Relaxed structures from a DFT study of C on O's site next to Zr on Al's site in Al2O3 (R-3c)

They can include metastable forms and reference structures, such as a clean host or a free molecule. Learned potentials proposed many of the starting structures, and made any amorphous part.

A periodic cell (Al75CO113Zr, charge -1), relaxed in r2SCAN:
190
Lattice="4.7594 10.9914 -4.332 7.1392 -9.6175 -4.332 -11.8986 -1.3739 -4.332" pbc="T T T"
O -0.726 -1.468 -11.912
O 1.658 0.109 -11.894
O -0.936 1.385 -11.891
Al 0 0.01 -11.073
Al 0.004 -2.741 -10.587
Al -2.377 1.375 -10.588
Al 2.381 1.371 -10.595
O -4.015 -1.267 -9.751
O 5.491 -1.257 -9.751
O 3.303 -0.009 -9.756
O 5.498 1.26 -9.767
O -1.667 -5.384 -9.731
O -3.849 -4.094 -9.709
O 0.918 -4.123 -9.744
O -1.646 -2.855 -9.742
O 3.095 -2.852 -9.748
O 0.724 -1.259 -9.744
O -1.458 0 -9.744
O -4.023 1.261 -9.748
O 0.73 1.267 -9.739
O -1.657 2.857 -9.749
O 3.106 2.859 -9.746
O -3.831 4.116 -9.748
O 0.923 4.123 -9.735
O -1.657 5.391 -9.741
Al -4.774 -5.477 -8.88
Al -0.008 -5.503 -8.911
Al -2.376 -1.377 -8.904
Al 2.376 -1.372 -8.907
Al 7.146 -1.367 -8.904
Al -4.759 2.741 -8.903
Al 4.756 2.731 -8.929
Al -0.008 2.755 -8.91
Al -2.378 6.875 -8.903
Al -4.764 -8.236 -8.415
Al -2.385 -4.127 -8.416
Al 2.367 -4.124 -8.419
Al -4.757 -0.005 -8.423
Al -0.002 -0.001 -8.426
Al 4.768 -0.019 -8.44
Al 9.525 0.008 -8.425
Al -2.393 4.124 -8.427
Al 2.384 4.12 -8.419
Al -4.76 8.255 -8.417
O -0.919 -9.62 -7.572
O -3.108 -8.353 -7.564
O -0.727 -6.754 -7.564
O 1.453 -5.494 -7.573
O -5.496 -4.233 -7.567
O -0.733 -4.233 -7.579
O 4.001 -4.224 -7.568
O -3.102 -2.637 -7.572
O 1.64 -2.641 -7.58
O 6.389 -2.614 -7.573
O -5.654 -1.393 -7.588
O -0.922 -1.373 -7.583
O 3.834 -1.383 -7.586
O 8.598 -1.352 -7.576
O -3.11 -0.116 -7.584
O 1.654 -0.13 -7.598
O 6.415 -0.112 -7.588
O -5.48 1.482 -7.581
O -0.747 1.483 -7.593
O 4.053 1.457 -7.644
O 8.795 1.487 -7.583
O -3.301 2.744 -7.581
O 1.465 2.75 -7.562
O 6.239 2.733 -7.596
O -5.449 4.027 -7.584
O -0.752 4.008 -7.613
O 4.039 4.014 -7.578
O 8.782 4.012 -7.581
O -7.852 5.644 -7.567
O -3.111 5.616 -7.584
O 1.655 5.604 -7.562
O -5.672 6.884 -7.568
O -0.929 6.879 -7.586
O -3.107 8.138 -7.582
O -5.501 -6.756 -7.55
O -3.304 -5.483 -7.55
O -7.903 2.841 -7.526
Al 2.404 1.325 -6.756
Al -0.037 5.504 -6.753
Al -7.141 -6.876 -6.734
Al -2.382 -6.868 -6.735
Al 2.376 -6.87 -6.742
Al -4.753 -2.753 -6.737
Al -0.01 -2.752 -6.741
Al 4.746 -2.747 -6.732
Al 9.521 -2.728 -6.727
Al -7.146 1.385 -6.729
Al -2.398 1.365 -6.739
Al 7.164 1.354 -6.741
Al -4.752 5.506 -6.734
Al 4.769 5.525 -6.74
Al -2.377 9.624 -6.746
Al 2.383 -9.616 -6.263
Al -0.002 -5.498 -6.257
Al 4.752 -5.489 -6.253
Al -7.129 -1.374 -6.259
Al -2.382 -1.378 -6.258
Al 2.368 -1.402 -6.254
Al 7.138 -1.376 -6.252
Al -0.045 2.707 -6.277
Al 4.845 2.725 -6.315
Al -4.76 2.753 -6.254
Al -2.398 6.887 -6.254
Al 2.38 6.91 -6.259
Al 7.162 6.872 -6.256
Al -4.764 -5.499 -6.243
Al -9.582 2.718 -6.207
O 0.912 1.325 -5.482
O 3.264 2.434 -5.537
O 0.531 4.267 -5.487
O 3.109 -8.133 -5.416
O 0.92 -6.875 -5.414
O 5.663 -6.866 -5.413
O -1.65 -5.609 -5.407
O 3.103 -5.61 -5.412
O -8.779 -4.005 -5.413
O -4.03 -4.013 -5.402
O 0.728 -4.015 -5.419
O 5.476 -4.003 -5.401
O -1.464 -2.751 -5.425
O 3.294 -2.761 -5.411
O -6.212 -2.746 -5.413
O -8.791 -1.48 -5.417
O -4.027 -1.489 -5.413
O 0.714 -1.497 -5.422
O 5.487 -1.489 -5.412
O 3.106 0.036 -5.397
O -6.398 0.104 -5.412
O -1.662 0.105 -5.423
O -8.55 1.388 -5.354
O -3.845 1.368 -5.418
O 5.72 1.351 -5.432
O -6.379 2.637 -5.383
O -1.675 2.627 -5.415
O -4.033 4.239 -5.411
O 5.505 4.235 -5.436
O -1.514 5.537 -5.404
O 3.416 5.68 -5.429
O 0.719 6.77 -5.422
O 5.555 6.794 -5.4
O 3.111 8.386 -5.414
O 0.919 9.622 -5.419
O 7.829 -5.577 -5.322
Al 4.76 -8.238 -4.574
Al -2.372 -4.122 -4.571
Al 2.373 -4.128 -4.571
Al -9.53 0.013 -4.59
Al -4.763 -0.004 -4.576
Al -0.013 0.001 -4.575
Al 4.774 -0.008 -4.577
Zr 2.36 3.962 -4.616
Al -2.39 4.131 -4.568
Al 4.765 8.257 -4.571
Al 2.382 -6.87 -4.097
Al 4.753 -2.751 -4.085
Al -4.757 -2.745 -4.092
Al 0.003 -2.739 -4.097
Al -7.136 1.374 -4.08
Al -2.392 1.373 -4.089
Al -0.046 5.521 -4.065
Al 4.811 5.555 -4.086
Al 2.391 1.263 -4.02
O 1.655 -5.387 -3.253
O -0.914 -4.104 -3.277
O 1.655 -2.872 -3.252
O -5.487 -1.267 -3.254
O -0.745 -1.276 -3.253
O -3.312 -0.002 -3.253
O 4.097 1.22 -3.251
O -3.126 2.857 -3.252
O 3.838 -4.127 -3.243
O -3.109 -2.853 -3.247
O 4.036 -1.28 -3.236
O 1.432 -0.087 -3.249
O -0.769 1.226 -3.241
O -5.488 1.259 -3.242
C 1.678 2.803 -3.187
O -0.982 4.152 -3.235
O 1.582 5.504 -3.206
Al -2.379 -1.361 -2.408
Al 2.382 -1.399 -2.395
Al -0.017 2.74 -2.416
Al -0.001 0.002 -1.915
O 0.925 -1.377 -1.073
O -1.661 -0.106 -1.081
O 0.676 1.436 -0.986
